Computed values

According to PET-MAD-S 1.6 (machine-learned potential), CdZn2SSe2 (space group No. 8) (remark: without LO-TO splitting) has a highest Γ-point phonon frequency of 293 cm⁻¹.
At the PET-OMAD-S (machine-learned potential) level, ZrRu6P4 (space group No. 187) (remark: without LO-TO splitting) shows a highest Γ-point phonon frequency of 460 cm⁻¹.
According to LDA, WMnRuAl (space group No. 216) (remark: without LO-TO splitting) has a highest Γ-point phonon frequency of 342 cm⁻¹.
According to PET-MAD-S 1.6 (machine-learned potential), Mo2NbSb (space group No. 131) has a bulk modulus B_0 of 191 GPa.
According to PBEsol+DMFT, CuFeSe2 (space group No. 115) (remark: not the ground state) has a largest persistent d-electron local moment in the paramagnet of 2.869 μB and a largest instantaneous d-shell magnetic moment of 3.046 μB.
At the rVV10 level, α-MgCl2 (space group No. 166) (under +3.6% shear between [1-100] and [11-20]) shows a minimum optical phonon frequency ω_min at the Γ point (imaginary modes negative) of 148.6 cm⁻¹.
At the HSE06+D3 level, alpha-CO (pressurized to 1.5 GPa) shows a minimum optical phonon frequency ω_min at the Γ point (imaginary modes negative) of 52.95 cm⁻¹.
At the r²SCAN level, TaCu2In (space group No. 225) (with the lattice vectors of TaOs2In) shows a DOS within ~0.2 eV of E_F of 0.462 states/eV per atom and a Fermi-surface average of v_F of 3.888 10⁵ m/s.
According to PET-MAD-S 1.6 (machine-learned potential), Rb2SeCl4Br2 (space group No. 139) has an elastic stiffness c44 of 10.19 GPa, a Poisson's ratio ν_H in the Hill approximation of 0.273, a longitudinal wave velocity of the polycrystalline aggregate of 2.687 km s⁻¹, a speed of sound (shear waves, polycrystal) of 1.500 km s⁻¹ and a θ_D from elastic constants of 159.6 K.
According to GGA-PBEsol, Zr3C2 (space group No. 164) (-1.5% (11-20) biaxial strain) has a minimum optical phonon frequency ω_min at the Γ point (imaginary modes negative) of 127.4 cm⁻¹.
According to HSE, LiSnBr3 (space group No. 11) has a theoretical E_g^dir of 3.521 eV.
According to r²SCAN, Cs2KRbS2 (space group No. 115) has a D_calc of 3.044 g/cm^3, an average nearest-neighbor distance ⟨d_NN⟩ of 3.420 Å, a length of lattice vector a of 5.597 Å, a c of 7.914 Å and an average of the 8 shortest interatomic distances from the S site of 3.427 Å.
At the GGA-PBEsol level, BeCdSn2As4 (space group I-4) shows a heat of formation of -0.11 eV per atom.
According to r2SCAN+D3(BJ), LuHTeSe (space group No. 6) has a m_e* of 0.65 m_0.
According to WC, Ba2Ca2As2O (space group I4/mmm) has a volume of 26.2 Å³/atom.
At the GGA-PBEsol level, YLu3O8 (space group Cm) shows an average high-frequency dielectric constant of 4.310 and a n_∞ (orientational average) of 2.076.